Simulation summary

The recoil ejection of F from the surface of F-modified (100) Si (2×1 reconstruction, starting termination of one Cl per dimer atom, 0.8 F-for-Cl substitutions per nm²) (F atom 0.44 Å below the topmost atom, with 1 F-Si bond to the surface, recoil along the outward surface normal, 1.18 nm² cell, 0 K) was studied in r²SCAN, where its length of the F-Si bond anchoring it to the surface prior to recoil equals 1.61 Å and its Bader charge on the kicked F atom before the kick equals -0.85 e.